Calculated properties

Q: What does PBE give for Pb₄SSeTe₂ [Pmm2, orthorhombic]?
A: The E<sub>f</sub> is -0.46 eV atom⁻¹.